| Compound | Space group | Functional | Result |
|---|---|---|---|
| CrOBr2 | Immm | r2SCAN+rVV10 | maximum local moment m_max 2.04 μ_B; magnetisation μ0M 0.00 T; energetic preference for ferromagnetism over the lowest-lying alternative ordering -2.1 meV per magnetic atom |
| SrPt₂Al₂ | I4/mmm, #139 | DFT (PBEsol) | atomic volume 19 Å³ per atom |
| KBeAs | C2/m | r2SCAN meta-GGA | atomic volume 24 Å³ per atom |
| InGaSeS | P-6m2 | r2SCAN+rVV10 with independent particles and HSE06's gap, where absorption reaches 1 per μm | threshold energy hν for an absorption coefficient of 1 per micron 1.71 eV |